Simulation summary

Within BEEF-vdW, NbNi in P2_1/m (on the lattice of NiHf) is found to have a lowest optical phonon at the zone centre (negative if imaginary) of 106.4 cm⁻¹.
Within r2SCAN meta-GGA, Cu2Lu in Fd-3m (on the lattice of LuIr2) is found to have a mean distance to the nearest neighbour of 2.790 Å and a mean distance from the Cu site to its 6 nearest neighbours of 2.639 Å.
Within HLE16, HgPbS2 in C2/m is found to have a calculated band gap of 0.73 eV.
GeMgO8P2 in C2/m (-2% uniaxial strain along [001]) was studied in B3PW91, where its calculated smallest direct gap equals 5.828 eV.
Cd4S2SeTe in P-4m2 was studied in PBEsol+D3(BJ), where its calculated band gap equals 0.38 eV.
AsSCl in P3m1 was studied in HSE06+D3(BJ), where its calculated band gap equals 2.01 eV.
CuGa2AsS2 in I-4m2 was studied in PET-MAD-S 1.6+D3(BJ) (machine-learned potential), where its elastic constant C44 equals 48.00 GPa, its Poisson's ratio (Hill average) equals 0.293, its longitudinal speed of sound in a polycrystal equals 5.053 km/s, its transverse speed of sound in a polycrystal equals 2.734 km/s and its elastic Debye temperature equals 336.0 K.
Within HSE06 hybrid DFT, Ta2Hf5 in I4/mmm is found to have a lowest optical phonon at the zone centre (negative if imaginary) of 53.65 cm⁻¹.